Si(110) slab with H atoms on the remaining surface sites, band of the bend of SiH bonded to three Si (4 modes per cell) at the reacting site before the step AsH3(g) → AsH2* + H* (at two bonded surface atoms (bare Si and bare Si)), 1.3 nm² cell by r2SCAN+rVV10 (remark: not checked against measurements; this method's intensities are noisy on Si and Ge, and weak ones by twofold or more) -> absolute IR intensity A per cell (E-field perpendicular to the surface) 2.2 km/mol
α-cristobalite SiO₂(101) with a surface NH₂ density of 4.9 nm⁻², band of the bend of NH bonded to Hf and Si (one mode per cell) at the reacting site after the step N-H* + Hf(NEtMe)4 → N-Hf(NEtMe)3* + HNEtMe, 1.6 nm² cell by GGA-PBEsol (remark: not checked against measurements; one of several forms of this termination; the product may have lower forms; rough, from few k-points) -> infrared intensity per cell, sum of the two in-plane polarizations 160 km/mol